Calculated properties

At the binary-encounter-Bethe (BEB) theory on G0W0 levels//ωB97X-D3(BJ) level, gaseous SF3Br (name: bromotrifluorosulfur) (remark: not checked against measurements) shows a total electron-impact ionization cross section at 12 eV of 0.0212 Å², a total electron-impact ionization cross section at 15 eV of 0.725 Å², a total electron-impact ionization cross section at 20 eV of 2.47 Å², a total electron-impact ionization cross section at 30 eV of 5.60 Å², a total electron-impact ionization cross section at 50 eV of 8.71 Å² and a total electron-impact ionization cross section at 70 eV of 9.79 Å².
At the binary-encounter-Bethe (BEB) theory on Hartree-Fock orbitals with an ωB97M-V threshold level, gaseous PN (name: phosphorus mononitride) (remark: not checked against measurements) shows a total electron-impact ionization cross section at 12 eV of 0.0106 Å².